Relaxed structures from a DFT study of Mo(C6H6)2 adsorbed on Si-terminated tetragonal MoSi2(112) precovered with 1.2 C6H6 per nm²

They can include metastable forms and reference structures, such as a clean host or a free molecule. Learned potentials proposed many of the starting structures, and made any amorphous part.

A slab (C24H24Mo33Si80), relaxed in rev-vdW-DF2 with the first 64 atoms held:
161
Lattice="12.8556 0 0 -0.0108 12.8556 0 0 0 27.5" pbc="T T F"
Si 0.033 0.033 6
Si 6.461 0.033 6
Si 3.244 3.247 6
Si 9.672 3.247 6
Si 0.028 6.461 6
Si 6.456 6.461 6
Si 3.239 9.675 6
Si 9.667 9.675 6
Si 4.03 0.817 6.673
Si 10.458 0.817 6.673
Si 0.814 4.031 6.673
Si 7.242 4.031 6.673
Si 4.025 7.245 6.673
Si 10.453 7.245 6.673
Si 0.808 10.459 6.673
Si 7.236 10.459 6.673
Mo 1.63 1.631 7.321
Mo 8.058 1.631 7.321
Mo 4.841 4.845 7.321
Mo 11.269 4.845 7.321
Mo 1.624 8.059 7.321
Mo 8.052 8.059 7.321
Mo 4.836 11.273 7.321
Mo 11.263 11.273 7.321
Si 5.657 2.445 7.968
Si 12.085 2.445 7.968
Si 2.44 5.659 7.968
Si 8.868 5.659 7.968
Si 5.652 8.873 7.968
Si 12.079 8.873 7.968
Si 2.435 12.087 7.968
Si 8.863 12.087 7.968
Si 0.015 0.015 8.641
Si 6.443 0.015 8.641
Si 3.226 3.229 8.641
Si 9.654 3.229 8.641
Si 0.01 6.443 8.641
Si 6.438 6.443 8.641
Si 3.221 9.657 8.641
Si 9.649 9.657 8.641
Mo 4.042 0.829 9.289
Mo 10.47 0.829 9.289
Mo 0.826 4.043 9.289
Mo 7.253 4.043 9.289
Mo 4.037 7.257 9.289
Mo 10.465 7.257 9.289
Mo 0.82 10.471 9.289
Mo 7.248 10.471 9.289
Si 1.642 1.643 9.937
Si 8.069 1.643 9.937
Si 4.853 4.857 9.937
Si 11.281 4.857 9.937
Si 1.636 8.071 9.937
Si 8.064 8.071 9.937
Si 4.847 11.285 9.937
Si 11.275 11.285 9.937
Si 5.639 2.427 10.609
Si 12.066 2.427 10.609
Si 2.422 5.641 10.609
Si 8.85 5.641 10.609
Si 5.633 8.855 10.609
Si 12.061 8.855 10.609
Si 2.417 12.069 10.609
Si 8.845 12.069 10.609
Mo 0.02 0.023 11.258
Mo 6.454 0.022 11.26
Mo 3.236 3.237 11.257
Mo 9.661 3.239 11.258
Mo 0.022 6.447 11.254
Mo 6.444 6.455 11.261
Mo 3.228 9.667 11.257
Mo 9.659 9.664 11.257
Si 4.017 0.817 11.847
Si 7.248 4.018 11.825
Si 7.225 10.465 11.837
Si 10.458 0.812 11.862
Si 0.809 4.03 11.86
Si 4.02 7.241 11.857
Si 10.448 7.246 11.851
Si 0.811 10.447 11.872
Si 1.639 1.63 12.742
Si 8.057 1.642 12.737
Si 11.279 4.838 12.727
Si 4.828 4.857 12.727
Si 1.618 8.07 12.736
Si 8.067 8.054 12.724
Si 4.846 11.269 12.734
Si 11.253 11.274 12.718
Mo 5.615 2.401 13.166
Mo 12.039 2.405 13.176
Mo 2.402 5.615 13.176
Mo 8.824 5.62 13.173
Mo 5.605 8.834 13.17
Mo 12.04 8.83 13.174
Mo 2.397 12.048 13.167
Mo 8.827 12.045 13.169
Si 12.834 0.043 13.823
Si 0.04 6.412 13.842
Si 3.261 3.204 13.857
Si 9.63 3.268 13.858
Si 6.417 6.491 13.852
Si 9.692 9.64 13.851
Si 3.187 9.692 13.853
Si 6.477 12.852 13.861
Si 4.115 0.618 14.318
Si 7.019 4.121 14.278
Si 10.521 7.058 14.326
Si 3.855 7.308 14.347
Si 7.318 10.253 14.297
Si 10.251 0.904 14.36
Si 0.875 3.854 14.357
Si 0.592 10.557 14.434
H 1.239 8.19 15.68
H 1.645 12.746 15.936
H 11.767 8.583 16.461
C 1.053 8.363 16.742
H 12.132 12.756 16.773
H 5.012 5.689 16.985
C 1.429 12.482 16.973
H 7.506 5.534 17.057
H 9.834 10.026 17.116
C 6.896 4.636 17.188
C 5.498 4.726 17.163
C 12.579 8.572 17.194
H 8.457 12.083 17.164
H 3.636 3.638 17.266
C 4.726 3.574 17.312
H 3.16 8.275 17.267
H 8.609 3.331 17.398
C 7.519 3.397 17.388
C 8.771 9.956 17.36
C 7.995 11.119 17.393
H 3.515 12.054 17.391
C 6.742 2.248 17.544
C 5.349 2.337 17.5
H 8.782 7.803 17.546
C 0.093 12.498 17.451
H 4.739 1.437 17.605
C 2.142 8.41 17.64
C 8.179 8.714 17.599
H 7.227 1.28 17.682
C 6.628 11.038 17.671
H 6.019 11.945 17.673
C 2.505 12.099 17.805
C 6.811 8.634 17.874
C 6.037 9.796 17.91
H 6.346 7.662 18.049
Mo 0.965 10.385 17.951
H 4.962 9.734 18.102
C 12.32 8.777 18.571
C 12.684 12.174 18.804
H 11.301 8.928 18.93
C 1.892 8.619 19.023
C 2.249 11.787 19.168
H 11.663 12.183 19.189
C 0.554 8.78 19.486
H 2.72 8.662 19.732
C 0.914 11.847 19.665
H 3.064 11.496 19.833
H 0.37 8.961 20.546
H 0.715 11.582 20.705
